With HSE06, we obtain for Zn₃BeSe₂Te₂ (#25) (remark: without LO-TO splitting) a maximum zone-center phonon frequency (no LO-TO splitting) of 483 cm⁻¹.
Calculations on CdBiSbF8 (Cm) with HSE06+D3(BJ) yield a me* of 1.07 m_e.
Calculations on yttrium scandium indium nitride (YScIn₂N₄) (#111) with r2SCAN yield a lattice constant a of 5.069 Å, a c of 4.958 Å, a density of 5.468 g cm⁻³ and an avg. NN distance rNN of 2.144 Å.
With PBEsol, we obtain for CsAlTe2 (C2) a Debye temperature from elastic constants of 89.68 K.
Calculations on Cu6TaVTe8 (P-4m2) with r2SCAN (remark: without LO-TO splitting) yield a maximum zone-center phonon frequency (no LO-TO splitting) of 299 cm⁻¹.
With PBEsol, we obtain for AlPS₂Se₂ (#1) a ΔHf of -0.47 eV per atom.
With r2SCAN+D3(BJ), we obtain for Hf₂S₄Br₃Cl (#1) a volume per atom of 25.4 Å³/atom.
Calculations on Cd3ZnHgSe3Te2 (Cm) with Stillinger-Weber (force field) yield a volume per atom of 28.9 Å³/atom.
With HISS, we obtain for intermetallic Lu₃Ru₂In (#123) a computed band gap Eg of 0.00 eV.
With SG4, we obtain for gallium aluminum phosphide (Ga₃AlP₄) (#160) a volume per atom of 20.1 Å³/atom.
Calculations on Si₂CGe (#42) with MACE-MPA-0 (machine-learned potential) yield a volume per atom of 16.2 Å³/atom.
With PBEsol, we obtain for barium lanthanum yttrium oxide (Ba₃La₂Y₂O₉) (#146) a static dielectric constant κ of 25.4.
Calculations on calcium yttrium tin oxide (CaY₂SnO) (#123) with r2SCAN yield a density of states N(E) averaged over approximately EF ± 0.2 eV of 0.719 states/eV per atom, a direction-averaged ωp of 4.278 eV, an intraband plasma energy for polarisation parallel to the basal plane of 4.291 eV, a Drude plasma energy ħω_p along the c axis of 4.251 eV, a (ρλ)_avg over directions of 12.79 10⁻¹⁶ Ω m² and a basal-plane resistivity scaling figure of merit (ρ0λ) of 12.42 10⁻¹⁶ Ω m².
Calculations on intermetallic Co₂FeSn (#123) with PBEsol yield a second-order elastic constant C12 of 65.48 GPa, a second-order elastic constant C13 of 174.6 GPa, a second-order elastic constant C33 of 233.3 GPa, a second-order elastic constant C44 of 116.9 GPa, a maximum site-projected spin moment of 2.834 Bohr magnetons and a Hill-averaged Poisson ratio of 0.335.
Calculations on BaV2P2 (I4/mmm) with HSE06 yield a computed band gap Eg of 0.00 eV.
Calculations on Na₂Cs₄PAs (#187) with PBEsol yield a hole effective mass (harmonic mean over directions) of 2.351 m_e, a Hill-averaged shear modulus GH of 6.70 GPa, a VRH-averaged elastic modulus E of 16.66 GPa, a second-order elastic constant C11 of 27.98 GPa and a second-order elastic constant C12 of 10.88 GPa.
Calculations on FeB (Cmcm) (+2.4% biaxial strain in the (001) plane, other dimensions held) with PBEsol (remark: without LO-TO splitting) yield a maximum zone-center phonon frequency (no LO-TO splitting) of 731 cm⁻¹.
Calculations on intermetallic Ti₃RhMnCo (#139) with LDA (remark: doubtful: it includes the strain energy of another functional's geometry) yield a ΔH_mix relative to Ti₃RhCo₂ (P4/mmm) and Ti₃RhMn₂ (P4/mmm) of -16.73 meV atom⁻¹.
Calculations on titanium palladium germanide (TiPdGe) (#194) with SCAN+rVV10 (remark: doubtful) yield a density of states N(E) averaged over approximately EF ± 0.2 eV of 0.719 states/eV per atom.
With PBEsol, we obtain for intermetallic HfPd₂Zn (#194) a volume per atom of 16.4 Å³/atom.
Calculations on calcium silver selenide (CaAg₂Se₂) (#164) with r2SCAN+SOC yield a hole effective mass (harmonic mean over directions) of 0.305 m_e.
With HISS, we obtain for LaScS2 (R-3m) a density of states N(E) averaged over approximately EF ± 0.2 eV of 0.312 states/eV per atom and a ⟨vF⟩ of 6.884 10⁵ m/s.
With LDA, we obtain for TiHf₂S₄Se₂ (#8) (remark: doubtful: the gap is so narrow that the bands may be inverted) a hole effective mass (harmonic mean over directions) of 0.257 m_e.
Calculations on cesium silver rhodium chloride (Cs₂AgRhCl₆) (#164) (+2% equibiaxial strain in (101̄0)) with r2SCAN (remark: without LO-TO splitting) yield a maximum zone-center phonon frequency (no LO-TO splitting) of 299 cm⁻¹.
With PET-OMat-S (machine-learned potential), we obtain for intermetallic YTiCu₂ (#123) a Hill-averaged shear modulus GH of 33.68 GPa, a VRH-averaged elastic modulus E of 89.63 GPa, a second-order elastic constant C11 of 114.0 GPa, a second-order elastic constant C12 of 75.27 GPa, a second-order elastic constant C13 of 67.16 GPa and a second-order elastic constant C33 of 150.3 GPa.
With r2SCAN+rVV10, we obtain for intermetallic Ta₂MoRh (#123) a ΔHf of -0.36 eV per atom.
With HSE06, we obtain for intermetallic BaSr₃Pd (#221) (remark: doubtful) a density of states N(E) averaged over approximately EF ± 0.2 eV of 0.683 states/eV per atom.
With HSE06, we obtain for TlK₂PBr₆ (#148) a computed band gap Eg of 1.97 eV.
Calculations on intermetallic Zr₆Ta₃IrRh₂ (#65) with BEEF-vdW yield a ΔHf of -0.40 eV per atom.
Calculations on YTaN2 (R-3m) with optB88-vdW yield a density of states N(E) averaged over approximately EF ± 0.2 eV of 0.349 states/eV per atom and a ⟨vF⟩ of 6.170 10⁵ m/s.
Calculations on Ac4Se3STe2 (Cm) with PBEsol yield a hole effective mass (harmonic mean over directions) of 0.410 m_e, a Hill-averaged shear modulus GH of 19.42 GPa, a VRH-averaged elastic modulus E of 51.48 GPa, a frequency of the highest optical mode at Γ in the computed cell of 228.3 cm⁻¹, a ΔH_mix relative to Ac₂S₂Te (P3̄m1) and Ac₂Se₂Te (P3̄m1) of 5.911 meV atom⁻¹ and a Hill-averaged Poisson ratio of 0.326.
With PET-MAD-S 1.6 (machine-learned potential), we obtain for Y3LuCo4 (Cm) (at 2.5 GPa) a volume per atom of 19.1 Å³/atom.